SnZrS₃Se (C2/m), Pb_Sn defect (next to 4 S and 2 Se), 1/4 substitution
functional: mBEEF
calculated gap between filled and empty levels: 0.000 eV

Ag₄Rb₂S₃ (C2/m)
functional: PBEsol+D3
calculated gap between filled and empty levels: 0.058 eV

chalcopyrite CdGeAs₂ (I4̄2d), Pd_Ge defect, 1/8 substitution
functional: WC
calculated gap between filled and empty levels: 0.000 eV

KH3Cu2Se2O10 (C2/m), neutral H vacancy (2-fold site), 36-atom cell
functional: DFT-HSE06
calculated gap between filled and empty levels: 0.000 eV
largest spin moment on one atom: 0.673 μB

Al₂TiCl₈ (C2/c), V_Al⁰ defect, calculated in a cell of 44 atoms
functional: DD-PBE0
calculated gap between filled and empty levels: 2.577 eV
net spin moment of the cell: 5 μB
largest spin moment on one atom: 1.648 μB

Ba2LaRuO6 (R-3), Y substituting for Ba, 1 in 6
functional: DFT-HSE06
remark: not the ground state
calculated gap between filled and empty levels: 0.076 eV
net spin moment of the cell: 8 μB
largest spin moment on one atom: 1.824 μB

Al₃Ga₂N₅ (R3m), Zn_Al defect (site 1 of 3), 1/21 substitution
functional: CAM-B3LYP
calculated gap between filled and empty levels: 0.000 eV

GaNaAs (C2/m), V_Na⁰ defect, calculated in a cell of 36 atoms
functional: DFT-PBEsol
calculated gap between filled and empty levels: 0.000 eV

TlFrCl₃ (R3̄), Cs_Fr defect, 1/6 substitution
functional: DFT-HSE06
calculated gap between filled and empty levels: 2.225 eV

Cu₂SrB₂O₆ (I4/mcm), Sb_Cu defect, 1/8 substitution
functional: DFT-HSE06
remark: not the ground state
calculated gap between filled and empty levels: 0.000 eV
net spin moment of the cell: 6 μB
largest spin moment on one atom: 0.732 μB

ZnMn₃F₈ (C222), V_F⁰ defect (site 1 of 3), calculated in a cell of 36 atoms
functional: CAM-B3LYP
remark: not the ground state
calculated gap between filled and empty levels: 4.414 eV
net spin moment of the cell: 44 μB
largest spin moment on one atom: 4.485 μB

SnCd₇S₂Se₆ (P1), V_Cd⁰ defect (site 5 of 7), calculated in a cell of 32 atoms
functional: r2SCAN+D3(BJ)-ATM
calculated gap between filled and empty levels: 0.000 eV